At the DFT (r2SCAN) level, BaIr₂O₆ (space group P-31m) shows a magnetic moment of 0.00 μB/atom. According to r2SCAN+U, Mg₁₁NiO₁₂ (space group P4/mmm) has a volume of 9.3 Å³/atom. At the DFT (r2SCAN) level, MgFeGe (space group P4/nmm) shows a density of 5.28 g/cm³, an energy above competing phases of 43 meV/atom, a cohesive energy of 3.58 eV/atom and a states at Fermi level of 0.41 per eV per atom. According to hybrid DFT (HSE06), Be₈GeSi₂As₂Se₇ (space group P-4m2) has a calculated band gap of 1.72 eV. According to DFT (r2SCAN), RbNaMgBr₂Cl₂ (space group Pmc2₁) has a bulk modulus of 23 GPa. At the hybrid DFT (HSE06) level, Na₃Li₂SrNbNiAs₄ (space group P1) shows a calculated band gap of 0.98 eV. At the DFT (r2SCAN) level, BaFeN₂ (space group C2/c) shows a volume of 16.3 Å³/atom. According to DFT (r2SCAN), ZnReO₃ (space group R32) has a volume of 10.7 Å³/atom. According to phonons at Γ and the response to a field (r2SCAN+rVV10), As2Te3 (space group P21/c) (temperature: 300, bands: hse06, carriers: holes, doping: 19) has a static permittivity, as AMSET was given it of 18.1 and a polar phonon's effective energy of 12 meV. According to DFT (r2SCAN), La₂O₂(CO₃) (space group Cmcm) has a volume of 14.4 Å³/atom. At the DFT (r2SCAN) level, a (0001)-oriented surface of Ti₄C₂ON (space group R-3m) shows a surface energy of 1.57 J/m2. According to DFT (r2SCAN), Tl2Si2O5 (space group Fm-3) has a formation energy of -2.32 eV/atom. According to DFT (r2SCAN), Zn₈Si₁₈O₄₁(BO₃)₂ (space group C2) has a bulk modulus of 38 GPa. At the r2SCAN+U level, CaTi₄O₈ (space group P-1) shows a shear modulus of 52 GPa and a Young's modulus of 131 GPa. According to HSE06+D3, C₁₀H₁₇ (space group P-1) has a calculated least direct gap of 3.85 eV, a density of 1.08 g/cm³ and an energy above competing phases of 75 meV/atom. According to DFT (r2SCAN), CaBi₂O₄ (space group C2/m) has a formation energy of -1.84 eV/atom. At the DFT (r2SCAN) level, Cu5Ga2Al3O10 (space group R-3m) shows a magnetic moment of 0.00 μB/atom. According to Boltzmann equation in r2SCAN, CuAu-ordered Ga₀.₅Al₀.₅N (space group P-4m2) (temperature: 300) has a mean lattice thermal conductivity at 300 K by the Boltzmann equation in r2SCAN of 145.26 W/(m K), a lattice thermal conductivity in r2SCAN at 300 K in the worst direction of 118.6 W/(m K), a ratio of the best direction's lattice thermal conductivity to the worst's at 300 K by the Boltzmann equation in r2SCAN of 1.34, a mean width of the phonons, as a share of their frequency, at 300 K by the Boltzmann equation in r2SCAN of 0.30 % and a share of the lattice thermal conductivity that is tunnelling between modes at 300 K by the Boltzmann equation in r2SCAN of 0.00 %. According to DFT-PBEsol, a (20-1)-oriented surface of Ca₂Mo₂C₃ (space group C2/m) has a work function of 2.05 eV. At the r2SCAN+U level, Cu₃PdO₄ (space group Cmmm) shows a formation energy of -0.78 eV/atom. According to DFT (r2SCAN), Li2Mn3CoNi3Ga2Ge (space group Imm2) has a volume of 12.1 Å³/atom. At the DFT (r2SCAN) level, MgHfH₄ (space group R-3m) shows an energy above competing phases of 22 meV/atom. At the DD-RSH-CAM with spin-orbit coupling level, chalcopyrite BeGeAs₂ shows a calculated band gap of 1.17 eV. At the DFT (r2SCAN) level, ordered Cs₀.₂₅Rb₀.₇₅IrTaO₆ (space group P312) shows a volume of 17.1 Å³/atom.